formula & symmetry & system & method & remark & result \\
\hline
LiBaAs & #187 & lanthanum-on-barium substitution (La_Ba), defect formation energy minimized over growth conditions & r2SCAN+rVV10 with HSE06 band edges & - & defect formation energy at the valence band maximum (q = +1) -0.59 eV; defect formation energy at the valence band maximum (q = -1) 1.81 eV; defect formation energy at the valence band maximum (q = -2) 3.35 eV \\
Sc6InS4 & #63 & (130) facet, outermost layer a half layer of In, subsurface Sc & r²SCAN & - & mean tensile surface stress (τ11 + τ22)/2 1.5 N/m \\
beta-lead(II) tellurite & - & lead self-interstitial (Pb_i) & r2SCAN with HSE06 band edges & further charges may be stable & N_unpaired (q = +4) 0.00; N_unpaired (q = +2) 0.00; N_unpaired (q = 0) 0.00; N_unpaired (q = -1) 1 \\
Ca4Ta2O9 & #14 & lithium-on-calcium substitution (Li_Ca), 4e site at (0.38, 0.02, 0.07), most favorable growth conditions for the defect & r2SCAN with HSE06 band edges & further charges may be stable & defect formation energy at the valence band maximum (q = +1) 1.05 eV; defect formation energy at the valence band maximum (q = 0) 1.53 eV; defect formation energy at the valence band maximum (q = -1) 2.78 eV \\
La2MgZnTe5 & #36 & missing magnesium atom (V_Mg), defect formation energy minimized over growth conditions & r2SCAN+rVV10 with HSE06 band edges & further charges may be stable & defect formation energy at mid-gap 0.81 eV \\
bromellite (beryllium monoxide) & - & copper-on-beryllium substitution (Cu_Be) & r2SCAN with HSE06 band edges & - & (-/3-) level relative to the valence band maximum 9.34 eV; (-/3-) level's depth below the conduction band minimum 0.23 eV \\
BaAs2 & #7 & (001) facet, outermost layer BaAs, subsurface As, from the bulk band edges & r2SCAN+rVV10 & - & VBM depth below vacuum 4.06 eV \\
MgCdSn2As4 & #82 & aluminum-on-tin substitution (Al_Sn), Wyckoff position 2b at (0, 0, 0.5) & HSE06 & - & (0/-) level relative to the valence band maximum 0.02 eV; (0/-) level's depth below the conduction band minimum 0.82 eV \\